First-principles data

Task: estimate the LDA result for GeSi₁₈Sn (Cm) (remark: doubtful: it includes the strain energy of another functional's geometry).
Answer: alloy formation enthalpy from the Cm parent compounds GeSi₉ and SnSi₉ 0.196 meV/atom